With PET-OMat-S+D3(BJ) (machine-learned potential), we obtain for LaYCl6 in P-6 (remark: doubtful: the cell and its end members may not have kept one structure) a ΔH_mix relative to LaCl₃ (P63/m) and YCl₃ (P63/m) of 10.50 meV atom⁻¹.